{"formula": "hexagonal InScO3", "sg": "P63/mmc", "case": "neutral In monovacancy (VIn), 30-atom host supercell", "xc": "r2SCAN meta-GGA", "total spin moment per cell [μ_B]": 3, "maximum site-projected spin moment [μ_B]": 0.269}
{"formula": "tetragonal TiZr2SiO8", "sg": "I-4m2", "case": "Sb incorporated on the Ti sublattice (SbTi), 1/4 substitution", "xc": "DFT (PBE)", "total spin moment per cell [μ_B]": 0.998, "maximum site-projected spin moment [μ_B]": 0.200}
{"formula": "trigonal ordered MoS1.5Se0.5", "sg": "P3m1", "case": "neutral interstitial Mo (Mo_i), 24-atom host supercell", "xc": "optB88-vdW", "remark": "doubtful: the moment doesn't fit the electron count, so bands are partly filled on this k-mesh", "total spin moment per cell [μ_B]": 0.684, "maximum site-projected spin moment [μ_B]": 0.274}
{"formula": "Co3Al2GeO8", "sg": "Imm2", "case": "neutral Co vacancy (4-fold site), 28-atom cell", "xc": "HSE03", "total spin moment per cell [μ_B]": 3, "maximum site-projected spin moment [μ_B]": 2.475}